{"compound": "AlCo₂Mo", "space_group": "P4/mmm, tetragonal", "method": "DFT (PBEsol)", "mean density of states in a window of roughly ±0.2 eV centred on EF [states/eV per atom]": 1.150, "Fermi velocity averaged over the Fermi surface [10⁵ m/s]": 2.401, "spin polarization near the Fermi level [%]": -10.34}